When a CrNi$_{2}$Ir(101) slab (No. 119) (Ni-terminated, with Ni and Ir beneath and, on the other side, Cr-terminated, with Ir beneath) is calculated with DFT-r2SCAN, the average surface energy is 2.66 J/m² and the average isotropic surface stress (positive = tensile) is 1.5 N/m.
When an ordered Hf$_{0.75}$Ti$_{0.25}$N(110) slab (No. 221) (terminated by half a layer of Hf$_{2}$N$_{2}$, with HfTiN$_{2}$ beneath) is calculated with DFT-r2SCAN, the half the trace of the surface stress tensor (tensile positive) is 3.2 N/m.
We ran r2SCAN+rVV10 with HSE06 band edges on the Sn$_{Bi}$ defect in LaBi$_{3}$Te$_{6}$ (No. 11) (2e site at (0.6, 0.25, 0.15), most favorable growth conditions for the defect) and found that its formation energy in the 0 charge state with the Fermi level at the valence band maximum is 0.69 eV and its formation energy in the -1 charge state with the Fermi level at the valence band maximum is 0.69 eV.
We ran r2SCAN with HSE06 band edges on Al on Ti's site in HfTiO4 (P-1) and found that its emission FWHM at 300 K for electron capture in charge state 0 is 0.66 eV.
When an AgSbO(SeO$_{3}$)$_{2}$(100) slab (No. 63) (Se-terminated, with O beneath) is calculated with r2SCAN+rVV10, the cleavage energy is 39.8 meV/Å² and the half the trace of the surface stress tensor (tensile positive) is 0.3 N/m.
We ran r2SCAN with HSE06 band edges on the Be$_{Ga}$ defect in CuBeGaSe$_{3}$ (No. 8) (growth conditions giving the lowest defect formation energy) and found that its defect formation energy at mid-gap is -0.43 eV.
We ran DFT-r2SCAN on a Ga$_{4}$TiO$_{8}$(20-1) slab (No. 12) (O-terminated, with Ga beneath) and found that its occupied surface-state energy referenced to the valence band top is 0.85 eV and its half the trace of the surface stress tensor (tensile positive) is 1.5 N/m.
When ScBi$_{2}$ (No. 139) is calculated with r2SCAN+rVV10, the heat of formation is -0.4 eV/atom.
We ran DFT-r2SCAN on the (110) surface of PtGaCrO6 (P42nm) (ending in 3 O over Pt2Ga2Cr2O6) and found that its outward shift δz of outer O atoms with respect to mid-slab is 0.02 angstrom.
We ran r2SCAN+U on a Co$_{2}$(OH)$_{3}$Cl(100) slab (No. 12) (Cl-terminated, with OH beneath, from the bulk band edges) and found that its ionization energy is 6.0 eV.
When the O$_{i}$–Nb$_{Zr}$ complex in monoclinic ZrO$_{2}$ (No. 14) is calculated with PBE0 (remark: Nb_Zr–O_i(+1) is lower with its parts further apart), the ε(1+/2+) − E$_{v}$ is 1.38 eV and the ε(1−/1+) − E$_{v}$ is 2.51 eV.
We ran r2SCAN with HSE06 band edges on the v$_{Sr}$ defect in SrCuScS$_{3}$ (No. 63) (growth conditions giving the lowest defect formation energy) (remark: further charges may be stable) and found that its formation energy in the -1 charge state with the Fermi level at the valence band maximum is 1.66 eV and its formation energy in the -2 charge state with the Fermi level at the valence band maximum is 1.93 eV.